Computed values

| compound | space group | system | theory | calculated band gap [eV] |
|---|---|---|---|---|
| ordered LiIn₀.₅Al₀.₅S₂ | I4̄, no. 82 | - | PBE0@PBE | 4.73 |
| TiAsCl | P3m1, no. 156 | - | GW (G₀W₀@PBE) | 0.81 |
| ordered Sn₁.₅Si₁.₅C | P3m1, no. 156 | on the lattice of Ge3Si3C2 | DFT-LDA | 0.00 |
| spinel Y₂CdS₄ | Fd3̄m, no. 227 | at 0.5 GPa | PBE0@PBE | 2.83 |